Computed values

## zinc-blende GaP (F-43m), F on P's site, charge +2, F relaxed off the site, no free-carrier scattering, 1e20 defects/cm³
PBEsol (partly with r2SCAN force constants) + T-matrix and Boltzmann transport results
remark: the same calculation in r2SCAN missed its lab check on dopants that give free carriers
mean phonon-defect scattering rate at 0.5 THz (mass perturbation only): 0.00032 ns⁻¹
mean phonon-defect scattering rate at 1 THz (mass perturbation only): 0.0055 ns⁻¹
mean phonon-defect scattering rate at 1.5 THz (mass perturbation only): 0.033 ns⁻¹
mean phonon-defect scattering rate at 2 THz (mass perturbation only): 0.15 ns⁻¹
mean phonon-defect scattering rate at 3 THz (mass perturbation only): 1.4 ns⁻¹

## zinc-blende indium(III) phosphide (F-43m), substitutional yttrium on the indium site, 1 × 10²⁰ neutral defects per cubic centimeter
PBEsol (partly with r2SCAN force constants) + T-matrix and Boltzmann transport results
remark: the same calculation in r2SCAN missed its lab check
mean phonon-defect scattering rate at 0.5 THz (mass perturbation only): 0.0031 ns⁻¹
mean phonon-defect scattering rate at 1 THz (mass perturbation only): 0.070 ns⁻¹
mean phonon-defect scattering rate at 1.5 THz (mass perturbation only): 0.84 ns⁻¹
mean phonon-defect scattering rate at 2 THz (mass perturbation only): 6.1 ns⁻¹
mean phonon-defect scattering rate at 3 THz (mass perturbation only): 2.1 ns⁻¹

## baddeleyite-type hafnium dioxide, substitutional nitrogen on the oxygen site, three-coordinate oxygen site, charge state -1, defect density 1 × 10^20 cm^-3, without electron-phonon scattering
r2SCAN + T-matrix and Boltzmann transport results
remark: this method missed its lab check on dopants that give free carriers; the host's anharmonic force constants fit less well than usual
mean phonon-defect scattering rate at 1.5 THz (mass perturbation only): 0.00015 ns⁻¹
mean phonon-defect scattering rate at 2 THz (mass perturbation only): 0.00045 ns⁻¹
mean phonon-defect scattering rate at 3 THz (mass perturbation only): 0.0024 ns⁻¹
mean phonon-defect scattering rate at 4 THz (mass perturbation only): 0.016 ns⁻¹
mean phonon-defect scattering rate at 6 THz (mass perturbation only): 0.28 ns⁻¹
mean phonon-defect scattering rate at 8 THz (mass perturbation only): 5.3 ns⁻¹

## cubic diamond (carbon), substitutional zinc, defect charge +1, spin moment 3 μ_B, concentration 1·10²⁰ cm⁻³, neglecting scattering by free electrons and holes
r2SCAN + T-matrix and Boltzmann transport results
remark: this method missed its lab check on dopants that give free carriers; leaves out scattering by the defect's spin or reorientation
mean phonon-defect scattering rate at 4 THz (mass perturbation only): 1.1 ns⁻¹
mean phonon-defect scattering rate at 6 THz (mass perturbation only): 9.1 ns⁻¹
mean phonon-defect scattering rate at 8 THz (mass perturbation only): 71 ns⁻¹
mean phonon-defect scattering rate at 12 THz (mass perturbation only): 300 ns⁻¹
mean phonon-defect scattering rate at 16 THz (mass perturbation only): 80 ns⁻¹
mean phonon-defect scattering rate at 24 THz (mass perturbation only): 75 ns⁻¹

## wurtzite indium(III) nitride, substitutional fluorine on the nitrogen site, charge state +2, free-carrier scattering neglected, defect concentration 1 × 10²⁰ cm⁻³
HSE06 (partly with r2SCAN force constants) + T-matrix and Boltzmann transport results
remark: the same calculation in r2SCAN missed its lab check on dopants that give free carriers
mean phonon-defect scattering rate at 0.5 THz (mass perturbation only): 3.3e-05 ns⁻¹
mean phonon-defect scattering rate at 1 THz (mass perturbation only): 0.00052 ns⁻¹
mean phonon-defect scattering rate at 1.5 THz (mass perturbation only): 0.0026 ns⁻¹
mean phonon-defect scattering rate at 2 THz (mass perturbation only): 0.0083 ns⁻¹
mean phonon-defect scattering rate at 3 THz (mass perturbation only): 0.063 ns⁻¹
mean phonon-defect scattering rate at 4 THz (mass perturbation only): 0.044 ns⁻¹

## 3C-SiC (F-43m), Ag on C's site, charge +3, no free-carrier scattering, 1e20 defects/cm³
HSE06 (partly with r2SCAN force constants) + T-matrix and Boltzmann transport results
remark: the same calculation in r2SCAN missed its lab check on dopants that give free carriers; from a small supercell, whose images affect the defect strongly
mean phonon-defect scattering rate at 2 THz (mass perturbation only): 0.97 ns⁻¹
mean phonon-defect scattering rate at 3 THz (mass perturbation only): 7.6 ns⁻¹
mean phonon-defect scattering rate at 4 THz (mass perturbation only): 51 ns⁻¹
mean phonon-defect scattering rate at 6 THz (mass perturbation only): 340 ns⁻¹
mean phonon-defect scattering rate at 8 THz (mass perturbation only): 88 ns⁻¹
mean phonon-defect scattering rate at 12 THz (mass perturbation only): 70 ns⁻¹

## wurtzite gallium(III) nitride (P6_3mc), substitutional copper on the gallium site, charge state -1, 1 unpaired electron, free-carrier scattering neglected, defect concentration 1 × 10²⁰ cm⁻³
PBEsol (partly with r2SCAN force constants) + T-matrix and Boltzmann transport results
remark: the same calculation in r2SCAN missed its lab check on dopants that give free carriers; leaves out scattering by the defect's spin or reorientation; sensitive to a small gap between the defect's levels
mean phonon-defect scattering rate at 1 THz (mass perturbation only): 0.00038 ns⁻¹
mean phonon-defect scattering rate at 1.5 THz (mass perturbation only): 0.0020 ns⁻¹
mean phonon-defect scattering rate at 2 THz (mass perturbation only): 0.0067 ns⁻¹
mean phonon-defect scattering rate at 3 THz (mass perturbation only): 0.042 ns⁻¹
mean phonon-defect scattering rate at 4 THz (mass perturbation only): 0.25 ns⁻¹
mean phonon-defect scattering rate at 6 THz (mass perturbation only): 1.2 ns⁻¹

## beta-Ga2O3 (C2/m), Sc on Ga's site, octahedral Ga site, neutral, 1e20 defects/cm³
PBEsol (partly with r2SCAN force constants) + T-matrix and Boltzmann transport results
remark: the same calculation in r2SCAN missed its lab check
mean phonon-defect scattering rate at 1.5 THz (mass perturbation only): 0.059 ns⁻¹
mean phonon-defect scattering rate at 2 THz (mass perturbation only): 0.22 ns⁻¹
mean phonon-defect scattering rate at 3 THz (mass perturbation only): 0.89 ns⁻¹
mean phonon-defect scattering rate at 4 THz (mass perturbation only): 6.9 ns⁻¹
mean phonon-defect scattering rate at 6 THz (mass perturbation only): 13 ns⁻¹

## diamond-cubic germanium, substitutional platinum, 1 × 10²⁰ neutral defects per cubic centimeter
HSE06 (partly with r2SCAN force constants) + T-matrix and Boltzmann transport results
remark: the same calculation in r2SCAN missed its lab check; rough, as its electronic state depends on the k-points; rough, as an atom is too loosely held to be harmonic; the force constants are rough
mean phonon-defect scattering rate at 0.5 THz (mass perturbation only): 0.032 ns⁻¹
mean phonon-defect scattering rate at 1 THz (mass perturbation only): 0.74 ns⁻¹
mean phonon-defect scattering rate at 1.5 THz (mass perturbation only): 10 ns⁻¹
mean phonon-defect scattering rate at 2 THz (mass perturbation only): 68 ns⁻¹
mean phonon-defect scattering rate at 3 THz (mass perturbation only): 23 ns⁻¹
mean phonon-defect scattering rate at 4 THz (mass perturbation only): 10 ns⁻¹

## wurtzite aluminium nitride (P6_3mc), substitutional lanthanum on the aluminum site, 1 × 10²⁰ neutral defects per cubic centimeter
r2SCAN + T-matrix and Boltzmann transport results
remark: this method missed its lab check
mean phonon-defect scattering rate at 2 THz (mass perturbation only): 3.0 ns⁻¹
mean phonon-defect scattering rate at 3 THz (mass perturbation only): 32 ns⁻¹
mean phonon-defect scattering rate at 4 THz (mass perturbation only): 320 ns⁻¹
mean phonon-defect scattering rate at 6 THz (mass perturbation only): 120 ns⁻¹
mean phonon-defect scattering rate at 8 THz (mass perturbation only): 58 ns⁻¹
mean phonon-defect scattering rate at 12 THz (mass perturbation only): 72 ns⁻¹

## IGZO (ZnInGaO4) (R3m), substitutional arsenic on the indium site, modeled as ordered, uncharged defects at 1E20/cm³
HSE06 (partly with r2SCAN force constants) + T-matrix and Boltzmann transport results
remark: the same calculation in r2SCAN missed its lab check; the real, disordered material conducts heat much less well
mean phonon-defect scattering rate at 0.5 THz (mass perturbation only): 0.0017 ns⁻¹
mean phonon-defect scattering rate at 1 THz (mass perturbation only): 0.027 ns⁻¹
mean phonon-defect scattering rate at 1.5 THz (mass perturbation only): 0.14 ns⁻¹
mean phonon-defect scattering rate at 2 THz (mass perturbation only): 0.40 ns⁻¹
mean phonon-defect scattering rate at 3 THz (mass perturbation only): 11 ns⁻¹
mean phonon-defect scattering rate at 4 THz (mass perturbation only): 8.2 ns⁻¹

## zinc-blende aluminium arsenide, substitutional beryllium on the aluminum site, charge state -1, free-carrier scattering neglected, defect concentration 1 × 10²⁰ cm⁻³
HSE06 (partly with r2SCAN force constants) + T-matrix and Boltzmann transport results
remark: the same calculation in r2SCAN missed its lab check on dopants that give free carriers
mean phonon-defect scattering rate at 0.5 THz (mass perturbation only): 0.00090 ns⁻¹
mean phonon-defect scattering rate at 1 THz (mass perturbation only): 0.015 ns⁻¹
mean phonon-defect scattering rate at 1.5 THz (mass perturbation only): 0.090 ns⁻¹
mean phonon-defect scattering rate at 2 THz (mass perturbation only): 0.37 ns⁻¹
mean phonon-defect scattering rate at 3 THz (mass perturbation only): 3.8 ns⁻¹
mean phonon-defect scattering rate at 4 THz (mass perturbation only): 5.7 ns⁻¹